a Si dangling bond (backed by three O) with As in place of the Si near the interface of SiO2 on Si0.5Ge0.5(001) strained to Si (3.2 angstroms inside the SiO$_{2}$ (amorphous) from interface 2) was studied in HSE06 (remark: one site in one model; shallow levels aren't counted), where its stable charge across the gap of Si0.5Ge0.5 equals 0.00 e.
Within HSE06, Ge on Si's site near the interface of pseudomorphic Si0.5Ge0.5 on Si(001) (7.5 Å deep on the Si side of interface 1, 4 Si bonds at the site) (remark: one site in one model; shallow levels aren't counted) is found to have a stable charge across the gap of Si0.5Ge0.5 of 0.00 e.